Simulation summary

r2SCAN gives SrZnGa2S5 (space group P21) a volume of 23.5 Å³/atom.
r2SCAN gives SrInRhO4 (space group P21/c) a calculated bandgap of 1.67 eV.
r2SCAN+rVV10 predicts that AgZn2GaS4 (space group Pmn21) has a formation energy of -0.79 eV/atom.
In the lab, CaSiO3 (phase not stated) shows a formation enthalpy of -1634.9 kJ/mol (single crystal, 298 K). r2SCAN gives CaSiO3 (monocalcium silicate) (space group R-3) a formation energy of -3.22 eV/atom.
r2SCAN+U+rVV10 predicts that NiFe2Cl6 (space group C2/c) has a largest local moment of 3.60 μ_B, a saturation magnetization of 0.00 T and an energy of the lowest non-ferromagnetic order relative to the ferromagnetic state of -1 meV per magnetic atom.
r2SCAN+rVV10 gives ZnSO3·5H2O (space group P1) a volumetric mass density of 2.40 g/cm3, an energy relative to competing phases of 40 meV/atom and an energy of cohesion of 3.71 eV/atom.
r2SCAN gives KNa13LaTcSi4O20 (space group P1) a formation energy of -2.32 eV/atom.
r2SCAN predicts that Ca3Y2Sb4 (space group Pna21) has a calculated direct band gap of 0.38 eV.